Calculated properties

formula	space group	system	functional	result	measured
Sr₂SbH	P4/nmm, tetragonal	-	DFT-r2SCAN	computed lowest direct bandgap 1.545 eV	-
pyrite-type RuS2	Pa-3	at 9 GPa	DFT-HSE06	computed lowest direct bandgap 2.187 eV	RuS2 (Pa-3) at ambient pressure: smallest direct gap = 1.85 eV
Cd₄ZnBeTe₆	Cm, monoclinic	-	HSE12s+SOC	computed lowest direct bandgap 1.738 eV; hole effective mass (harmonic mean over directions) 0.254 m0	-
chalcopyrite ZnSiAs₂	-	at 1 gigapascals	r2SCAN+rVV10	computed lowest direct bandgap 1.355 eV	ZnSiAs2 (chalcopyrite, I-42d) at ambient pressure: smallest direct gap = 2.12 eV (300 K, A transition, pseudodirect material)
Y₂SrF₈	C2/m, monoclinic	-1.5% [001] uniaxial strain, lateral dimensions fixed	DFT-HSE06	computed lowest direct bandgap 9.502 eV	-
Be2LiGaSe4	I-42m	-	DFT-HSE06	computed lowest direct bandgap 3.679 eV	-
Cd4Zn2SeS3Te2	C2	-1.5% biaxial strain in the (001) plane	DFT-HSE06	computed lowest direct bandgap 1.526 eV; strain energy 2.264 meV/atom; mean in-plane stress σ∥ (positive = tensile) -0.908 GPa	-
ZnMg₃Si₂O₈	R3̄m, rhombohedral	same cell size and shape as Mg₃ZnGe₂O₈	DD-RSH-CAM+SOC	computed lowest direct bandgap 7.372 eV	-
Pb₃BaS₄	Cmmm, orthorhombic	-0.8% [010] uniaxial strain	DFT (LDA)	computed lowest direct bandgap 0.762 eV	-
Zn7S2Se2Te3	R3m	-	DFT-HSE06	computed lowest direct bandgap 1.350 eV	-
Al₄InSb₄As	R3m, rhombohedral	-	DFT-r2SCAN	computed lowest direct bandgap 0.251 eV	-
Al₂Ga₂BAs₅	R3m, rhombohedral	-	optB88-vdW	computed lowest direct bandgap 0.325 eV	-
GeSi₃	Pmn2₁, orthorhombic	-	DFT (LDA)	computed lowest direct bandgap 0.577 eV	-
WO₃	P2₁/c, monoclinic	+2.4% shear deformation between [001] and [010]	M06-SX	computed lowest direct bandgap 3.743 eV	unstrained WO3 (monoclinic, P21/c): band gap = 2.8 eV
Zn₂Mg₃Te₅	I4̄m2, tetragonal	+2.25% [001] uniaxial strain, lateral dimensions fixed	DFT-PBEsol	computed lowest direct bandgap 1.561 eV	-
Mg₂STe	P3m1, trigonal	-	PBE0	computed lowest direct bandgap 3.041 eV	-
CdKAs	P4/nmm, tetragonal	-	TPSSh	computed lowest direct bandgap 0.910 eV	-
CsLiNiF6	P312	-	DFT-HSE06	computed lowest direct bandgap 4.712 eV	-
MgAs₂O₆	P3̄1m, trigonal	-2.4% [112̄0] uniaxial strain, lateral dimensions fixed	DFT-HSE06	computed lowest direct bandgap 5.989 eV; uniaxial normal stress (compression negative) -9.928 GPa	-
W₂InKO₈	P3̄m1, trigonal	-	GW (G0W0 from r2SCAN)	computed lowest direct bandgap 7.042 eV	-
monoclinic As2Se3	P21/c	+2.25% biaxial strain in the (010) plane, other dimensions held	HSE12	computed lowest direct bandgap 2.544 eV	unstrained As2Se3 (phase not stated): smallest direct gap = 2.2 eV (single crystal, optical absorption and photoconduction)
ScAlN2	Pmmm	-	DFT-r2SCAN	computed lowest direct bandgap 1.102 eV	-
MgSr₂O₂ClBr	I4mm, tetragonal	-	DFT-HSE06	computed lowest direct bandgap 5.621 eV; hole effective mass (harmonic mean over directions) 1.556 m0	-
Cd₂BaRb₂O₄	C2/m, monoclinic	-	DFT (LDA)	computed lowest direct bandgap 1.365 eV	-